When a neutral Al vacancy in Pt8PdAl2 (P-1) (33-atom cell, from the pure elements) is calculated with SOGGA (remark: doubtful: it includes the strain energy of another functional's geometry), the defect formation energy is 3.8 eV.
When a neutral missing tellurium atom (V_{Te}) (site 3 of 4) in BeZnTe2 (No. 8) (32-atom cell) is calculated with HSE06, the calculated widest gap in the density of states around E_F is 2.430 eV and the calculated highest occupied to lowest unoccupied eigenvalue gap is 2.430 eV.
We ran PET-MAD-S 1.6 (machine-learned potential) on InAl5Sb2As4 (Pm) and found that its incompressibility is 59 GPa.
When a HfNb2Sn(1 0 0) slab (No. 11) (8.5 Å film) is calculated with r2SCAN, the vacuum work function is 3.8 eV.
When a neutral Ca interstitial in Ca6VO8 (I4/mmm) (30-atom cell) is calculated with optB88-vdW+SOC, the net magnetic moment of the simulation cell (spin only) is 3.998 μB, the largest on-site spin moment is 1.841 μB and the max. abs. orbital moment on a single atom is 0.127 μB.
When a neutral Pd vacancy (next to 8 Pd and 4 Ti) in TiPd6Bi (P4/mmm) (32-atom cell) is calculated with PBEsol, the N(E) within ~0.4 eV of E_F is 0.518 states/eV per atom.
When a neutral niobium interstitial (Nb_{i}) in Rb3NbSe3Te (No. 160) (32-atom cell) is calculated with DD-RSH-CAM (remark: doubtful), the calculated widest gap in the density of states around E_F is 1.920 eV.
We ran PBEsol on gold incorporated on the tin sublattice (Au_{Sn}) in Sr2SnO4 (No. 138) (1 in 4) and found that its substitutional energy is 5.9 eV.